First-principles data

With r2SCAN, we obtain for heavily Ge-doped ZnO (P6₃mc) at a doping level of 8.8×10²⁰ cm⁻³ (2.08% of Zn replaced) (periodic array of neutral dopants, at the undoped r2SCAN lattice, site symmetry 3m, no spin-orbit coupling) (remark: not checked against measurements) a shift of the valence band edge on doping (aligned at the host's cores) of -0.021 eV, a spectral weight kept by the valence band edge of 89 %, a share of the valence band edge on Ge of 0.0 %, a shift of the conduction band edge on doping (aligned at the host's cores) of -0.152 eV, a spectral weight kept by the conduction band edge of 96 % and a share of the conduction band edge on Ge of 2.6 %.
With PBEsol, we obtain for the band of the rock of CH3 bonded to Si (the 3rd highest in wavenumber of 3 such; one mode per cell) at the reacting site after the step O-H* + SiMe3(NMe2) → O-SiMe3* + HNMe2 on alpha-quartz SiO2(0001) carrying 9.7 geminal silanols per square nanometre (1.4 nm² cell) (remark: such values missed their lab check in r2SCAN+rVV10; the product may have lower forms) a harmonic wavenumber of 643 cm-1.
With HSE06 + transition-state theory with r2SCAN prefactors, we obtain for hydrogen interstitial (H_i) in amorphous In-Sn oxide with In:Sn = 9:1 (153-atom sample no. 2) (remark: a learned potential made the glass; the activation energy is too high, to judge by measurements on In-Ga-Zn oxides) an activation energy of the defect's diffusivity (charge +1, 100 to 400 °C) of 1.05 eV and a log10 of the diffusivity's Arrhenius prefactor in cm²/s (charge +1, 100 to 400 °C) of -1.6.
With harmonic transition-state theory on optB88-vdW//rev-vdW-DF2, we obtain for CH3OH(ads) → CH2OH(ads) + H(ads) on MeCp-covered Ir(211) (1.6 MeCp/nm²) (1.82 nm² cell) (remark: the same calculation in rev-vdW-DF2 missed its lab check on clean surfaces' barriers; any barrier to entering the layer is left out) a log10 of the reaction probability per collision from the gas (300 °C, if the layer doesn't block it) of -2.2.
Calculations on layered hexagonal (held flat) Al0.75Sc0.25N with O on 6.25% of anion sites and compensating vacancies on 2.08% of cation sites (clamped to the wurtzite phase's (0001) plane at +2% biaxial strain, one quasi-random Al35Sc12N45O3 cell) with r2SCAN (remark: not checked against measurements) yield an energy relative to the wurtzite film of 171.8 meV per formula unit.
Calculations on an O atom (bonded to 2 In and 1 Zn; 3.18 Å from the defect) at interstitial H (charge +1; as a hydroxyl; nearest metals In at 2.6 Å, Zn at 2.6 Å, In at 2.6 Å, In at 2.7 Å and In at 3.2 Å) in a-In-Zn-O (cation ratio In:Zn = 1:1) with r2SCAN (remark: such values missed their lab check; a learned potential made the glass) yield a quadrupole coupling C_Q of ¹⁷O of 5.15 MHz and a field-gradient asymmetry η of 0.35.
With r2SCAN with a full core hole, we obtain for an O atom (neighbours Ga at 1.94 Å (which has 5 O), Ga at 2.03 Å (6 O), In at 2.16 Å (5 O), In at 2.36 Å (6 O)) in a-In-Ga-O (cation ratio In:Ga = 1:2) (defect-free, quenched sample 7, 1 eV broadening, energy scale calibrated to ZnO's measured peak) (remark: not checked against measurements; a learned potential made the glass) a peak cross-section of the O K-edge absorption (1st of 3 peaks) of 1.11 Mb, a peak cross-section of the O K-edge absorption (2nd of 3 peaks) of 0.74 Mb and a peak cross-section of the O K-edge absorption (3rd of 3 peaks) of 0.30 Mb.
Calculations on the gas-phase ion-pair formation e⁻ + Hf(OMe)4(thf) → Hf(OMe)3(thf)⁺ + OCH3⁻ + e⁻ (thf: tetrahydrofuran) with PBE0-D3(BJ)//ωB97X-D3(BJ) (remark: not checked against measurements) yield a thermochemical threshold energy at 0 K of 7.37 eV.
With PBEsol on HSE06 geometries, we obtain for Ga on Zr's site next to N on O's site in monoclinic ZrO2 in P21/c (charge +3, spin 1/2, on the O site with 3 Zr at a mean 2.09 Å, about C1 symmetry, nucleus: Zr with 7 O at 2.07 to 2.31 Å, 3.26 Å from the atom with the most spin) (remark: the isotropic part lacks core polarization) an axial ⁹¹Zr hyperfine coupling b (A∥ = a + 2b) of -3.81 MHz.
Calculations on the reaction Si-O + HBr → Si-Br + H-O of one molecule with one Si-O bond in silicon oxycarbide (amorphous, 9 at% C, 0 at% H, model formula Si42C10O64) (at one 1.67 Å bond picked as typical, with the attacked Si bonded to 3 O and 1 C, and the leaving O to 2 Si at an angle of 131° to the bond) with transition-state theory on r2SCAN+rVV10 (remark: not checked against measurements; the glass is a bond-switching model; no tunnelling or back reaction) yield a log10 of the prefactor in s⁻¹ (including the zero-point term, 900 °C) of 11.3.
With DD-PBE0 on HSE06 geometries, we obtain for a complex of F substituting for C and Mg substituting for Si in 4H-SiC (4H polytype, charge 0, spin 1/2, on the hexagonal site of C and the quasi-cubic site of Si, about C1 symmetry, nucleus: C with 4 Si at 1.85 to 1.90 Å, 1.85 Å from the atom with the most spin) (remark: this charge is never the stable one) an isotropic ¹³C hyperfine coupling a of 11.7 MHz, an axial ¹³C hyperfine coupling b (A∥ = a + 2b) of 4.75 MHz and a net spin on the atom (in its Voronoi cell) of 0.050 electrons.
With r2SCAN, we obtain for a Ga atom (bonded to 5 O at 1.88 to 1.99 Å) in a-InGaZnO (In:Ga:Zn = 2:3:1) (defect-free, quenched sample 5) (remark: such values missed their lab check; a learned potential made the glass) a quadrupole coupling C_Q of ⁷¹Ga of 19.4 MHz and a field-gradient asymmetry η of 0.60.